Computed values

MnAsO2At in P21/m by HSE06 => computed band gap 2.74 eV
LuY15O24 in C2 by HSE06 => computed band gap 5.63 eV
HgP2 in R3m by HSE06 => computed band gap 0.74 eV
LiNpBe2H8 in P-3m1 by HSE06 => computed band gap 2.53 eV
SnAs2Se4 in R-3m by r2SCAN+rVV10 => computed band gap 0.39 eV
Li2ThSnCl8 in P-1 by HSE06 => computed band gap 4.27 eV
Sr4Te3 in R-3m by HSE06 => computed band gap 0.00 eV
Mn3NbO8 in Cc by HSE06 => computed band gap 2.33 eV
Fe3TiO6 in P1 by HSE06 => computed band gap 1.41 eV
AgCuPtF6 in P42nm by HSE06 => computed band gap 1.34 eV
banalsite (Na2BaAl4Si4O16) in Iba2 by HSE06 => computed band gap 6.65 eV
Mo4SnGeC2 in P-6m2 by r²SCAN => computed band gap 0.00 eV